Computed values

[one-shot HSE06 on r2SCAN+rVV10 orbitals and geometries] isolated slab with 6 metal-atom layers built from bulk P42/nmc ZrO2 in the (110) orientation, indexed using lattice constants 3.6 × 3.6 × 5.2 Å, double-sided O adsorption as peroxo species, +2 O per face per lateral cell of 26 Å² (remark: not checked against measurements; the k-mesh can miss a band edge): ionisation energy I (mean of top and bottom faces) = 7.96 eV, electron affinity averaged over both surfaces = 3.27 eV, calculated band-gap energy (counting any surface states) = 4.68 eV
[HSE06 on r2SCAN+rVV10 geometries] a free-standing (100) film of 6 cation layers cut from antipolar orthorhombic (Pbca) Hf0.5Zr0.5O2, indexed on a 10.0 × 5.2 × 5.1 Å cell, Hf and Zr in alternate planes, with 1 × (O replaced by NH) on each face per 27 Å² cell (remark: not checked against measurements; sensitive to the arrangement of H; the k-mesh can miss a band edge): ionisation energy I (mean of top and bottom faces) = 6.27 eV, electron affinity averaged over both surfaces = 2.23 eV, calculated band-gap energy (counting any surface states) = 4.05 eV
[HSE06 on r2SCAN+rVV10 geometries] a free-standing (100) film of 6 cation layers cut from polar orthorhombic (Pca21) HfO2, polar axis c, with 1 × (O replaced by 2 Cl) on each face per 25 Å² cell (remark: this method missed its lab check; the k-mesh can miss a band edge): mean bulk-based ionization potential (IP) of the top and bottom surfaces = 9.39 eV
[HSE06 on r2SCAN+rVV10 geometries] a free-standing (112) film of 6 cation layers cut from anatase (I41/amd) TiO2, with 4 H2O taken up on each face per 29 Å² cell (remark: this method missed its lab check; some molecules are loosely bound and turn easily; sensitive to the arrangement of H; the k-mesh can miss a band edge): mean bulk-based ionization potential (IP) of the top and bottom surfaces = 8.07 eV
[one-shot HSE06 on r2SCAN+rVV10 orbitals and geometries] a free-standing (001) film of 6 cation layers cut from θ (C2/m) Al2O3, indexed on a 11.8 × 2.9 × 5.6 Å cell, at -2% biaxial strain, bare (remark: not checked against measurements; the k-mesh can miss a band edge): ionisation energy I (mean of top and bottom faces) = 8.04 eV, electron affinity averaged over both surfaces = 2.69 eV, calculated band-gap energy (counting any surface states) = 5.35 eV
[one-shot HSE06 on r2SCAN+rVV10 orbitals and geometries] unsupported w-GaN(0001) film (P6_3mc, 3 cation layers), bare, faces named by its polarization as cut (remark: not checked against measurements; the film left that phase as it relaxed, and what it became depends on the search; the k-mesh can miss a band edge): IE (positive polar face) = 6.14 eV, IP (P⁻ surface) = 6.14 eV, E_vac − E_CBM at the positive polar face = 2.46 eV, electron affinity (negative polarization face) = 2.46 eV, calculated band-gap energy (counting any surface states) = 3.68 eV